Simulation summary

## O3 W1 (space group P4/mmm, #123), neutral missing W atom (VW), under +2% of biaxial strain in the (001) plane, 32-atom cell
WC results
net spin moment of the cell: 5.909 μB
largest spin moment on one atom: 0.747 μB

## hexagonal CdTe, neutral missing Cd atom (VCd), 36-atom cell
PBE+D3(BJ) results
remark: doubtful
net spin moment of the cell: 0.498 μB
largest spin moment on one atom: 0.042 μB

## Br6 Ca1 Pd1 (space group R3̄, #148), substitutional Ir on the Pd site (IrPd), 1 in 4
PBE results
net spin moment of the cell: 1 μB
largest spin moment on one atom: 0.435 μB

## GeSi5N8 (space group I-4), neutral Si vacancy (site 1 of 2), 28-atom cell
r2SCAN results
net spin moment of the cell: 4 μB
largest spin moment on one atom: 0.541 μB

## Hf2 N2 O1 (space group C2/m, #12), neutral missing Hf atom (VHf) (next to 4 N and 3 O), 30-atom cell
PBEsol results
net spin moment of the cell: 2 μB
largest spin moment on one atom: 0.270 μB

## Hf1 O6 Sr2 Ti1 (space group I4/m, #87), substitutional N on the O site (NO) (6-fold site), 16.7% N
PBEsol results
net spin moment of the cell: 1 μB

## O6 Pb2 Ti1 Zr1 (space group P4mm, #99), substitutional N on the O site (NO) (next to 1 Ti), 16.7% N
revPBE results
net spin moment of the cell: 1 μB
largest spin moment on one atom: 0.844 μB

## Hf3 S1 Se5 (space group P3m1, #156), neutral missing Se atom (VSe) (site 4 of 5), 36-atom cell
PBE+D3(BJ) results
remark: doubtful: the moment doesn't fit the electron count, so bands are partly filled on this k-mesh
net spin moment of the cell: 1.738 μB
largest spin moment on one atom: 0.161 μB

## ScGaAl2O6 (space group Cm), neutral Al vacancy (site 1 of 2), 30-atom cell
PBEsol results
net spin moment of the cell: 3 μB
largest spin moment on one atom: 0.615 μB

## Bi2 Ge1 O5 (space group Cmc2₁, #36), substitutional Sb on the Ge site (SbGe), 1 in 4
r2SCAN results
net spin moment of the cell: 1 μB
largest spin moment on one atom: 0.207 μB

## Al1 In1 N2 (space group P3m1, #156), substitutional S on the N site (SN) (next to 4 In), 25% S
LDA results
remark: doubtful
net spin moment of the cell: 0.162 μB
largest spin moment on one atom: 0.039 μB

## MgGe2Br6 (space group P-3m1), neutral Br vacancy (site 2 of 3), 36-atom cell
rVV10 results
remark: doubtful: the moment doesn't fit the electron count, so bands are partly filled on this k-mesh
net spin moment of the cell: 0.778 μB
largest spin moment on one atom: 0.119 μB

## Al4 S1 Se3 (space group P3m1, #156), neutral native Al interstitial (Alᵢ), 32-atom cell
LDA results
remark: doubtful
net spin moment of the cell: 0.261 μB
largest spin moment on one atom: 0.013 μB

## Br2 F8 K1 Na1 (space group I422, #97), neutral missing Br atom (VBr), 24-atom cell
revPBE+D3(BJ) results
net spin moment of the cell: 1 μB
largest spin moment on one atom: 0.497 μB

## Ga3 In1 S2 Se2 (space group P3m1, #156), substitutional As on the Se site (AsSe) (site 1 of 2), 1 in 8
PBE results
remark: doubtful
net spin moment of the cell: 0.471 μB
largest spin moment on one atom: 0.039 μB

## Ga1 N4 Sc3 (space group R3̄m, #166), substitutional Hg on the Ga site (HgGa), 1 in 4
LDA results
remark: doubtful
net spin moment of the cell: 0.419 μB
largest spin moment on one atom: 0.055 μB

## monoclinic CsHSO₄, substitutional F on the O site (FO) (site 3 of 4), 1 in 16
PBE+D3(BJ) results
net spin moment of the cell: 1 μB
largest spin moment on one atom: 0.224 μB

## La1 Lu1 O6 Y2 (space group P3m1, #156), substitutional Hf on the Y site (HfY) (4-fold site), 1 in 6
PBEsol results
remark: doubtful
net spin moment of the cell: 0.116 μB
largest spin moment on one atom: 0.023 μB

## Al4 P3 Sb1 (space group R3m, #160), neutral missing Al atom (VAl) (site 4 of 4), 32-atom cell
PBEsol results
net spin moment of the cell: 1.078 μB
largest spin moment on one atom: 0.217 μB

## Co2 Hf1 Sb2 Ti1 (space group R3m, #160), neutral Co-on-Hf antisite defect (CoHf), 24-atom cell
PBEsol results
net spin moment of the cell: 4.904 μB
largest spin moment on one atom: 2.216 μB

## triclinic Mg₂B₂O₅, substitutional Ga on the Mg site (GaMg) (site 2 of 2), 12.5% Ga
PBEsol results
net spin moment of the cell: 0.917 μB
largest spin moment on one atom: 0.334 μB

## F1 Li1, neutral missing Li atom (VLi), 32-atom cell
PBE results
net spin moment of the cell: 1 μB
largest spin moment on one atom: 0.078 μB

## Ge3 O8 Si1 (space group P2/m, #10), substitutional N on the O site (NO) (site 3 of 4), 12.5% N
PBEsol results
net spin moment of the cell: 1 μB
largest spin moment on one atom: 0.550 μB

## Al2 As1 P1 (space group P3m1, #156), substitutional Ge on the Al site (GeAl) (site 3 of 6), 1 in 24
PBE results
remark: doubtful: the moment doesn't fit the electron count, so bands are partly filled on this k-mesh
net spin moment of the cell: 0.556 μB
largest spin moment on one atom: 0.060 μB